DFT results

LaPdPtGe2 in F222, No. 22, I-4m2 order
functional: PBEsol
DOS near E_F (about ±0.4 eV): 0.625 states/eV per atom